Q: What does SevenNet-0 (machine-learned potential) give for a (001)-oriented scheelite RbReO₄ surface (13.0 Å film)?
A: The surface energy is 0.15 J/m².

Task: estimate the DFT-HSE06 result for a (010)-oriented orthorhombic Zr₂ZnSi surface in Amm2, #38 (5.7 Å film) (remark: doubtful: it includes the strain energy of another functional's geometry).
Answer: surface energy 2.27 J/m²

Q: What does optB88-vdW give for a (100)-oriented orthorhombic TaNbWSi₆ surface in Fmm2, #42 (9.2 Å film) (remark: doubtful: it includes the strain energy of another functional's geometry)?
A: The surface energy is 2.16 J/m².

Task: estimate the DFT-r2SCAN result for a (001)-oriented monoclinic KNaZnO₂ surface in C2/c, #15 (6.7 Å film).
Answer: surface energy 0.58 J/m²

Task: estimate the PET-OMAD-S (machine-learned potential) result for the (101) surface of NiAlNO in P4/nmm (12.5 Å film).
Answer: surface energy 0.78 J/m²

Q: What does DFT-PBEsol give for a (100)-oriented orthorhombic Ca₂ZrO₄ surface in Pbam, #55 (14.2 Å film)?
A: The surface energy is 1.41 J/m².

Q: What does DFT-r2SCAN give for a (11-20)-oriented hexagonal CaZnPH surface in P6₃mc, #186 (9.9 Å film)?
A: The surface energy is 0.81 J/m².

Q: What does DFT-HSE06 give for a (100)-oriented tetragonal AgTaO₃ surface (8.3 Å film)?
A: The surface energy is 1.02 J/m².

Q: What does DFT-r2SCAN give for the (100) surface of Cs2VOF5 in I4mm (6.2 Å film)?
A: The surface energy is 0.15 J/m².

Q: What does MACE-MPA-0 (machine-learned potential) give for a (001)-oriented monoclinic Ti₈ZnSb₂ surface in C2/m, #12 (12.7 Å film)?
A: The surface energy is 1.22 J/m².

Q: What does PET-MAD-S 1.6 (machine-learned potential) give for the (100) surface of TiBi2 in Fddd (8.6 Å film)?
A: The surface energy is 0.75 J/m².

Q: What does DFT-r2SCAN give for the (010) surface of HgGeSe in P21/m (5.9 Å film)?
A: The surface energy is 0.27 J/m².